Simulation summary

Compound	Space group	Theory	Result	lab value
As1 Ba1 Cu1 Se3	P-3, No. 147	r2SCAN+rVV10	density 5.05 g/cm3; decomposition energy (negative if stable) 113 meV/atom; cohesive energy (E$_{coh}$) 3.76 eV per atom	-
InAgTe$_2$	I$\bar{4}$2d, no. 122	r2SCAN	density 5.82 g/cm3; decomposition energy (negative if stable) -37 meV/atom; cohesive energy (E$_{coh}$) 2.83 eV per atom	density = 6.12 g/cm³ (chalcopyrite, X-ray), cohesive energy = 2.68 eV per atom (mass spectrometry)
AlMg$_3$B$_6$O	R3m, no. 160	r2SCAN	density 2.97 g/cm3; decomposition energy (negative if stable) 35 meV/atom; cohesive energy (E$_{coh}$) 5.08 eV per atom; DOS at E$_F$ 0.12 per eV per atom	-
NdO$_2$H	P2$_1$, no. 4	r2SCAN+rVV10	density 5.92 g/cm3; decomposition energy (negative if stable) -23 meV/atom	NdO2H (monoclinic, P21/m): density = 5.84 g/cm³